Computed values

- ScGaO$_3$ (R3c, #161): MACE-MPA-0 (machine-learned potential) average volume per atom 11 Å³/atom
- GeSiO$_2$S$_2$ (C2, #5), neutral Li at an interstitial site ($\mathrm{Li_{i}}$), 24-atom cell: PBEsol largest displacement of a host atom 0.286 angstrom